{"formula": "tetragonal SrTiO3", "sg": "#140", "case": "point defect W_Ti, 1/8 substitution", "xc": "DFT (PBEsol)", "substitution energy [eV]": 3.29}
{"formula": "Ir-Pt-Al compound IrPt2Al3", "sg": "#69", "case": "point defect Zn_Al (next to 4 Al, 2 Ir and 6 Pt), 1/12 substitution", "xc": "DFT (r2SCAN)", "substitution energy [eV]": 0.75}
{"formula": "Ba5In2Sn", "sg": "Fmmm", "case": "Sb substituting for Sn, 1 in 4", "xc": "optPBE-vdW", "substitution energy [eV]": -1.02}
{"formula": "Pd2In3", "sg": "P-3m1", "case": "Ta substituting for Pd, 1 in 12", "xc": "DFT-LDA", "remark": "doubtful: it includes the strain energy of another functional's geometry", "substitution energy [eV]": 2.97}
{"formula": "Ti2ZnN MAX phase", "case": "point defect Ru_Zn, 1/8 substitution", "xc": "SOGGA", "remark": "doubtful: it includes the strain energy of another functional's geometry", "substitution energy [eV]": 0.50}
{"formula": "KBiSeTe", "sg": "#160", "case": "point defect Cl_Se, 1/7 substitution", "xc": "hybrid DFT (HSE06)", "remark": "doubtful", "substitution energy [eV]": -0.31}
{"formula": "Au13Cu2", "sg": "P-1", "case": "Zn substituting for Au (site 6 of 7), 1 in 26", "xc": "PET-MAD-S 1.6 (machine-learned potential)", "substitution energy [eV]": -0.47}
{"formula": "Cd3Zn2Se2Te3", "sg": "#8", "case": "point defect Hg_Cd (next to 4 Se), 1/9 substitution", "xc": "MS-PBEl", "remark": "doubtful: it includes the strain energy of another functional's geometry", "substitution energy [eV]": 0.81}
{"formula": "Ta-V-Mo-Ru compound TaVMoRu", "sg": "#99", "case": "point defect Ti_Mo, 1/8 substitution", "xc": "SOGGA", "remark": "doubtful: it includes the strain energy of another functional's geometry", "substitution energy [eV]": 0.14}
{"formula": "Ti2HgCl4", "sg": "P-1", "case": "S substituting for Cl (site 2 of 2), 1 in 16", "xc": "rVV10", "substitution energy [eV]": 0.67}
{"formula": "titanium niobium aluminum carbide (Ti3NbAl2C2)", "sg": "#156", "case": "point defect Zr_Nb, 1/4 substitution", "xc": "DFT (r2SCAN)", "substitution energy [eV]": 0.16}
{"formula": "cesium palladium fluoride (Cs2PdF4)", "sg": "#123", "case": "point defect Sr_Cs, 1/8 substitution", "xc": "DFT-LDA", "remark": "doubtful: it includes the strain energy of another functional's geometry", "substitution energy [eV]": -2.31}
{"formula": "PtBi2Se", "sg": "R-3m", "case": "Te substituting for Se, 1 in 7", "xc": "hybrid DFT (HSE06)", "substitution energy [eV]": 0.23}
{"formula": "η-Fe5Si3", "case": "point defect Cu_Si, 1/12 substitution", "xc": "MS-PBEl", "remark": "doubtful: it includes the strain energy of another functional's geometry", "substitution energy [eV]": 1.74}
{"formula": "zinc-blende HgSe", "sg": "F-43m", "case": "Zr substituting for Hg, 1 in 16", "xc": "hybrid DFT (HSE06)", "remark": "doubtful", "substitution energy [eV]": -1.20}
{"formula": "WMo3P6As2", "sg": "#8", "case": "point defect Si_P (site 2 of 6), 1/18 substitution", "xc": "PET-OMAD-S (machine-learned potential)", "substitution energy [eV]": 0.37}